First-principles data

r²SCAN+rVV10 gives Cd3GeTe4 [I-42m] a formation energy of -0.29 eV per atom.

r2SCAN gives KCuCO3 [Cmce] a formation energy of -1.47 eV per atom.

HSE06+D3 predicts that BiRu<sub>3</sub>O<sub>9</sub> [R-3] has a formation energy of -0.87 eV per atom.

vdW-DF3-opt2 gives Ba<sub>2</sub>ZrSe<sub>2</sub>S<sub>2</sub> [I4/mmm] a formation energy of -1.99 eV per atom.

r²SCAN+rVV10 gives SrLaBiTe [F-43m] a formation energy of -1.61 eV per atom.

r²SCAN+rVV10 predicts that InTaW<sub>8</sub>Se<sub>6</sub>S<sub>12</sub> [P6<sub>3</sub>/mmc] has a formation energy of -0.80 eV per atom.

r²SCAN+rVV10 gives Mg<sub>2</sub>GeO<sub>4</sub> [Imma] a formation energy of -2.62 eV per atom.

r2SCAN predicts that Ni<sub>3</sub>Rh<sub>2</sub>AgGa<sub>4</sub>Bi [Cmcm] has a formation energy of -0.35 eV per atom.

r²SCAN+rVV10 gives ordered Ba<sub>1.5</sub>Sr<sub>0.5</sub>C<sub>3</sub> [P1] a formation energy of -0.15 eV per atom.

r²SCAN+rVV10 predicts that Mg<sub>3</sub>S<sub>8</sub> [R-3] has a formation energy of -0.76 eV per atom.

r²SCAN+D4 gives Sb<sub>9</sub>Te<sub>4</sub> [R-3m] a formation energy of -0.02 eV per atom.

SCAN predicts that Ba<sub>4</sub>Sb<sub>2</sub>O [Cmcm] has a formation energy of -1.72 eV per atom.